Calculated properties

Crystal & Space group & Method & Enthalpy of formation [eV per atom] \\
\hline
rubidium vanadium oxide Rb$_{3}$VO$_{4}$ & No. 31 & r2SCAN meta-GGA & -2.29 \\
tin iridium sulfide SnIrS & No. 14 & DFT (PBEsol) & -0.50 \\